Compound; Symmetry; Method; Result
BeNiTa; No. 74; DFT (r2SCAN); "mass density 11.49 g/cm3; E_hull (compound itself excluded from the hull) 90 meV atom⁻¹; crystal binding energy relative to isolated atoms 5.75 eV atom⁻¹; total DOS at the Fermi energy 0.75 per eV per atom"
VNBr2; No. 59; r²SCAN+rVV10; "mass density 3.50 g/cm3; E_hull (compound itself excluded from the hull) 30 meV atom⁻¹; crystal binding energy relative to isolated atoms 4.17 eV atom⁻¹"
RbCrF3; P3121; r²SCAN+U; mass density 4.24 g/cm3
Pb3W2Tc2O13; Cm; r²SCAN+U; mass density 8.09 g/cm3
TcReVP; No. 82; DFT (r2SCAN); "mass density 11.45 g/cm3; E_hull (compound itself excluded from the hull) 14 meV atom⁻¹; crystal binding energy relative to isolated atoms 5.99 eV atom⁻¹; total DOS at the Fermi energy 0.54 per eV per atom"
HgBaSe2; No. 57; r²SCAN+rVV10; "mass density 6.75 g/cm3; crystal binding energy relative to isolated atoms 3.41 eV atom⁻¹"
SnCs2I; No. 82; r²SCAN+rVV10; "mass density 4.06 g/cm3; E_hull (compound itself excluded from the hull) 71 meV atom⁻¹; crystal binding energy relative to isolated atoms 2.67 eV atom⁻¹"
Cd2AgCsTe3; No. 40; r²SCAN+rVV10; "mass density 5.52 g/cm3; crystal binding energy relative to isolated atoms 2.61 eV atom⁻¹"
GdVRu4Si3; P4/nmm; DFT (r2SCAN); "mass density 8.59 g/cm3; E_hull (compound itself excluded from the hull) -30 meV atom⁻¹; crystal binding energy relative to isolated atoms 6.16 eV atom⁻¹; total DOS at the Fermi energy 0.18 per eV per atom"
AlNi3NaO8; No. 164; r²SCAN+rVV10; "mass density 4.44 g/cm3; E_hull (compound itself excluded from the hull) 45 meV atom⁻¹; crystal binding energy relative to isolated atoms 4.80 eV atom⁻¹"
V2CrO7; No. 5; r²SCAN+U; "mass density 3.47 g/cm3; E_hull (compound itself excluded from the hull) 55 meV atom⁻¹"
AlInNi3Se2; No. 166; DFT (r2SCAN); "mass density 7.08 g/cm3; E_hull (compound itself excluded from the hull) 205 meV atom⁻¹; crystal binding energy relative to isolated atoms 3.92 eV atom⁻¹; total DOS at the Fermi energy 0.46 per eV per atom"
AlPt3Y2; No. 71; DFT (r2SCAN); "mass density 11.20 g/cm3; E_hull (compound itself excluded from the hull) 58 meV atom⁻¹; crystal binding energy relative to isolated atoms 6.06 eV atom⁻¹; total DOS at the Fermi energy 0.39 per eV per atom"
Nb2NiOs5; Pmmn; DFT (r2SCAN); "mass density 17.09 g/cm3; crystal binding energy relative to isolated atoms 7.33 eV atom⁻¹; total DOS at the Fermi energy 0.862 per eV per atom"
Li2MgSn; Fm-3m; DFT (r2SCAN); "mass density 3.55 g/cm3; E_hull (compound itself excluded from the hull) 45 meV atom⁻¹; crystal binding energy relative to isolated atoms 2.39 eV atom⁻¹; total DOS at the Fermi energy 0.20 per eV per atom"
Mo2BeLi2O5; No. 8; r²SCAN+U; mass density 5.15 g/cm3